{"compound": "initially bare wurtzite ZnO(10-10) with 6.0 O per 100 Å² each replaced by 2 F", "system": "1.34 nm² cell", "method": "r²SCAN+rVV10", "average Bader charge, before surface modification, on surface Zn atoms that receive 1 added F [e]": 1.27, "average Bader charge on surface Zn atoms with 1 added F, after surface modification [e]": 1.34, "pre-modification average Zn–O back-bond distance (bonds that remain unbroken) at surface Zn sites that bind 1 added F [Å]": 1.932, "mean d(Zn–O) of intact back bonds, post-modification, surface Zn with 1 added F [Å]": 1.959}
{"compound": "N occupying one O site near the interface between (001)-oriented bixbyite In2O3 and an amorphous Al2O3 overlayer", "system": "7.2 Å into the bixbyite In2O3 from interface 1", "method": "HSE", "remark": "one site in one model; shallow levels aren't counted; includes a wider rearrangement of the stack", "lowest-energy charge state when the Fermi level lies at the valence band edge of bixbyite In2O3 [e]": 3, "equilibrium charge state (EF at the CBM of bixbyite-type In2O3) [e]": -1}
{"compound": "the reaction Mo(cyclo[CCHCHCHCHCH])(C6H6)* → Mo(C6H6)* + cyclo[CCHCHCHCHCH]* on Mo(110)", "method": "optB88-vdW//rev-vdW-DF2", "remark": "this method puts whole depositions too far uphill", "ΔrE for separately adsorbed species [eV]": 0.34}
{"compound": "hcp Ru(0001) / I4/mmm Pt2Si(112) junction", "system": "listed from the bottom up, matched at 15:4 surface cells, strained by up to 1.9%, close-packed rows parallel", "method": "r²SCAN", "remark": "an idealized interface", "areal Bader charge density of the bottom Ru [e/nm²]": 0.8, "net Bader charge per unit area of the upper Pt2Si [e/nm²]": -0.8}
{"compound": "interstitial H in amorphous In-Zn oxide (In:Zn = 1:3)", "system": "153-atom sample no. 4, Fermi level at the conduction band minimum, against ½H2", "method": "HSE", "remark": "a learned potential made the glass; the activation energy is too high, to judge by measurements; the highest saddle's energy is only estimated", "E_form,min + E_mig (long-range), charge +1 [eV]": 0.20}
{"compound": "α-cristobalite SiO2(101) with 4.9 single silanols per nm²", "system": "etch step (*O)3Si(NH2) + HF(g) + H2O(g) → (*O)2SiF(NH2) + *OH + H2O(g) (HF breaking the Si-O back bond, with H2O as the proton's relay), 1.63 nm² cell", "method": "HSE06-D3(BJ)//r²SCAN+rVV10 with a ωB97M-V cluster correction", "remark": "r2SCAN+rVV10 missed its lab check on barriers; a better way to the gas may need less", "overall energy barrier (largest increase from any state to a subsequent one, including desorption) [eV]": 1.53}
{"compound": "gaseous Mo(PF3)3", "method": "PBE0-D3(BJ)", "dipole moment of the molecule, μ [D]": 5.56, "HOMO eigenvalue [eV]": -7.12, "calculated H-L gap [eV]": 4.47, "ZPE [kJ mol⁻¹]": 86.0, "standard entropy S° at 298 K [J/(mol K)]": 505, "harmonic vibrational frequency of the most intense IR band [1/cm]": 851}
{"compound": "reaction cyclo[C(CH2CH3)CH(O)CHCHCHCH]* → PhEt* + O* on Ru(10-11)", "system": "PhEt: ethylbenzene", "method": "harmonic transition-state theory on RPBE//rev-vdW-DF2", "decadic logarithm of the forward rate coefficient in s⁻¹ at 200 °C": 9.7, "decadic logarithm of the forward rate coefficient in s⁻¹ at 300 °C": 10.3, "decadic logarithm of the forward rate coefficient in s⁻¹ at 400 °C": 10.8, "lg(k_rev/s⁻¹) at 300 °C, site-normalised, unit coverages": -1.0}
{"compound": "the reaction CH4* → CH3* + H* on Co/Si-terminated CoSi(100)", "method": "rev-vdW-DF2", "C-H bond length in the transition state (breaking bond) [Å]": 1.67, "abs(ν_imag) at the TS, rigid slab [1/cm]": 688, "Bader charge on the adsorbate in the transition state (net) [e]": -0.28, "ZPVE correction to the forward barrier height [eV]": -0.10}
{"compound": "first intermediate in the aqueous cleavage of the Ge-Ge bond of GeH2(GeH3)-GeH3 (a cluster model of germanium) by HF2⁻ with NH4⁺", "system": "3 further explicit waters, etchant at 1 mol/L, its parts already together, direct path with no adduct; at this point: with the bond broken and a new group on the center", "method": "ωB97M-V/SMD//B3LYP-D4", "bond order (Wiberg) of the Ge–Ge linkage to the departing fragment": 0.08, "IAO charge on the central Ge atom [e]": 0.66, "charge of the departing Ge atom in the intrinsic atomic orbital basis [e]": -0.31, "Wiberg bond index of the newly formed Ge–F bond": 0.47}
{"compound": "gaseous GeCl(CO)", "system": "name: carbonylchlorogermanium", "method": "ωB97M-V//ωB97X-D3(BJ)", "remark": "not checked against measurements", "adiabatic ionization energy (AIE) [eV]": 7.16}
{"compound": "single Zr atom on freestanding monolayer 1H-MoS2 with an O_S substitutional defect in the upper face", "system": "where it lands from above", "method": "r²SCAN+rVV10", "remark": "this method missed its lab check", "height relative to the layer mid-plane (negative below) [Å]": 2.29}
{"compound": "non-crystalline In-Ga oxide of metal composition In:Ga = 1:1", "system": "O atom (bonded to 3 In and 1 Ga; 2.88 Å from the defect) at an O vacancy holding one H (charge +1; as H on metal; the missing O was bonded to 1 In and 2 Ga; nearest metals Ga at 1.8 Å, In at 2.0 Å, Ga at 2.7 Å, Ga at 3.0 Å and In at 3.2 Å)", "method": "r²SCAN", "remark": "not checked against measurements; a learned potential made the glass; without the cell's charged background, about 0.2 eV higher per unit of positive charge; with the core hole its sign may differ", "ΔEB(O 1s, initial state) with respect to the pristine-film O average [eV]": 0.48, "initial-state contribution to the O 1s binding energy shift, referenced to the same atom with no defect present [eV]": 0.09}
{"compound": "monoclinic (P21/c) ZrO2 with Ge on 25% of the cation sites", "system": "stress-free, one quasi-random Zr24Ge8O64 cell", "method": "GGA-PBEsol", "remark": "the monoclinic phase is strongly distorted", "mean strain-clamped static permittivity, electronic plus ionic": 23.6, "smallest principal value of εr^S (static)": 17.2, "median principal value of the static relative permittivity tensor, constant strain": 21.7, "largest eigenvalue of the static dielectric tensor at fixed strain": 32.0}
{"compound": "zinc-blende SiC", "system": "Si vacancy, 3C polytype, charge -1, spin 3/2, about Td symmetry, nucleus: Si with 4 C at 1.88 to 1.89 Å, 3.58 Å from the atom with the most spin, mean of 6 alike", "method": "r²SCAN on HSE06 geometries", "remark": "the isotropic part lacks core polarization", "isotropic hyperfine constant a(²⁹Si) [MHz]": 0.61, "anisotropic ²⁹Si hyperfine constant b (A∥ = a + 2b) [MHz]": -0.12}
{"compound": "Pca2_1 Hf0.5Zr0.5O2 (111) slab in vacuum (2 cation layers)", "system": "polar axis c, Hf and Zr in alternate planes, with 4 H2O taken up on each face per 45 Å² cell", "method": "r²SCAN+rVV10", "remark": "not checked against measurements", "out-of-plane distance between metal-ion layers 1 and 2, numbered from the positively poled face [Å]": 2.989}